* fifth transition state in the aqueous cleavage of the Si-N bond of Si(NH2)F2-N(SiH3)2 (a cluster model of silicon nitride) by water (helped by NH3), 3 further explicit waters, etchant at 1 mol/L, associative path; at this point: H transfer: B3LYP-D4/C-PCM d(Si–N) for the bond to the leaving group 1.834 angstrom, magnitude of the imaginary wavenumber 455 1/cm